Computed values

- In2CN2O2 (space group P63/mmc): GAM (remark: doubtful) directional harmonic mean hole mass ⟨1/m$_h$*⟩⁻¹ 1.629 mₑ
- Al$_7$N$_2$P$_2$As$_3$ (space group Cm, monoclinic): DFT (PBEsol) directional harmonic mean hole mass ⟨1/m$_h$*⟩⁻¹ 0.400 mₑ, Hill-averaged shear modulus G$_H$ 47.60 GPa, isotropic Young's modulus in the Voigt–Reuss–Hill (VRH) scheme 122.3 GPa, isotropic Poisson ratio (VRH) 0.285, hardness (Vickers, empirical estimate) 7.187 GPa
- C$_{16}$H$_{11}$ClO (space group P1, triclinic), under uniaxial strain of +1.5% in the [010] direction: rVV10 directional harmonic mean hole mass ⟨1/m$_h$*⟩⁻¹ 2.716 mₑ, strain energy per atom 0.045 meV per atom, uniaxial stress (+ tensile, − compressive) 0.106 GPa
- Hg$_3$MgS$_4$ (space group R3m, rhombohedral): r2SCAN meta-GGA directional harmonic mean hole mass ⟨1/m$_h$*⟩⁻¹ 0.152 mₑ
- CdMg3O4 (space group R-3m): r2SCAN meta-GGA (remark: doubtful) directional harmonic mean hole mass ⟨1/m$_h$*⟩⁻¹ 0.996 mₑ
- CdSiF$_6$ (space group R-3, rhombohedral): AM05 (remark: doubtful) directional harmonic mean hole mass ⟨1/m$_h$*⟩⁻¹ 3.167 mₑ
- LaBaNaBr$_6$ (space group P3, trigonal), -1% (0001) biaxial strain: HSE06 hybrid DFT (remark: doubtful) directional harmonic mean hole mass ⟨1/m$_h$*⟩⁻¹ 0.856 mₑ
- Ge8H24N6NiO4 (space group P-1): mBEEF directional harmonic mean hole mass ⟨1/m$_h$*⟩⁻¹ 3.701 mₑ, largest atomic spin magnetic moment 1.584 μ_B
- hexagonal LiO (space group P63/mmc), -3% biaxial strain in the (10-10) plane: r2SCAN meta-GGA (remark: doubtful) directional harmonic mean hole mass ⟨1/m$_h$*⟩⁻¹ 1.982 mₑ
- R-niobia: DFT-LDA directional harmonic mean hole mass ⟨1/m$_h$*⟩⁻¹ 1.960 mₑ
- SnGeSi$_4$N$_8$ (space group I-4, tetragonal): BEEF-vdW directional harmonic mean hole mass ⟨1/m$_h$*⟩⁻¹ 1.614 mₑ, Hill-averaged shear modulus G$_H$ 115.5 GPa, isotropic Young's modulus in the Voigt–Reuss–Hill (VRH) scheme 293.4 GPa, elastic stiffness c11 324.8 GPa, elastic stiffness c12 162.0 GPa
- Sr5Bi2OS (space group P4/mmm): WC directional harmonic mean hole mass ⟨1/m$_h$*⟩⁻¹ 0.161 mₑ
- AlInIr$_2$Ti$_2$Mg$_2$ (space group P-4m2, tetragonal), +0.5% (001) biaxial strain: r2SCAN meta-GGA directional harmonic mean hole mass ⟨1/m$_h$*⟩⁻¹ 0.663 mₑ, median photon energy hν for optical transitions 2.671 eV, strain energy per atom 0.307 meV per atom, avg. in-plane stress (+ = tension) 0.698 GPa
- F (space group I4/m): r²SCAN+D3(BJ) directional harmonic mean hole mass ⟨1/m$_h$*⟩⁻¹ 5.718 mₑ
- CaHOBr (space group P6$_3$mc, hexagonal): DFT-LDA directional harmonic mean hole mass ⟨1/m$_h$*⟩⁻¹ 0.979 mₑ
- brownmillerite barium indium oxide, under uniaxial strain of +2% in the [010] direction, other dimensions fixed: r²SCAN+D3(BJ) (remark: doubtful) directional harmonic mean hole mass ⟨1/m$_h$*⟩⁻¹ 0.762 mₑ
- Ga$_2$Tl$_2$Se$_3$S (space group Fmm2, orthorhombic): DFT (PBEsol) directional harmonic mean hole mass ⟨1/m$_h$*⟩⁻¹ 0.492 mₑ
- SnBeNa$_2$P$_2$ (space group P3m1, trigonal): N12 directional harmonic mean hole mass ⟨1/m$_h$*⟩⁻¹ 0.320 mₑ, Hill-averaged shear modulus G$_H$ 21.90 GPa, isotropic Young's modulus in the Voigt–Reuss–Hill (VRH) scheme 56.11 GPa, elastic stiffness c11 127.4 GPa, elastic stiffness c12 27.53 GPa
- PdTeO$_3$ (space group P2$_1$/m, monoclinic): rev-vdW-DF2 directional harmonic mean hole mass ⟨1/m$_h$*⟩⁻¹ 1.742 mₑ, Hill-averaged shear modulus G$_H$ 20.81 GPa, isotropic Young's modulus in the Voigt–Reuss–Hill (VRH) scheme 53.91 GPa, median photon energy hν for optical transitions 4.263 eV, isotropic Poisson ratio (VRH) 0.295
- Nb$_2$La$_2$SrO$_9$ (space group I4/mmm, tetragonal): LAK directional harmonic mean hole mass ⟨1/m$_h$*⟩⁻¹ 2.425 mₑ
- SnSc$_4$Sb$_2$Se (space group I-42m, tetragonal): SCAN (remark: doubtful) directional harmonic mean hole mass ⟨1/m$_h$*⟩⁻¹ 1.150 mₑ
- SnZr2S3Se3 (space group R3): r²SCAN+rVV10 directional harmonic mean hole mass ⟨1/m$_h$*⟩⁻¹ 0.364 mₑ
- Zn$_4$SeTe$_2$S (space group Cm, monoclinic), under uniaxial strain of +1.6% in the [001] direction, other dimensions fixed: r2SCAN meta-GGA directional harmonic mean hole mass ⟨1/m$_h$*⟩⁻¹ 0.322 mₑ, strain energy per atom 1.671 meV per atom, uniaxial stress (+ tensile, − compressive) 1.452 GPa
- LaOBr (lanthanum oxide bromide) (space group P4/nmm, tetragonal), same cell size and shape as YOBr: rev-vdW-DF2 directional harmonic mean hole mass ⟨1/m$_h$*⟩⁻¹ 0.749 mₑ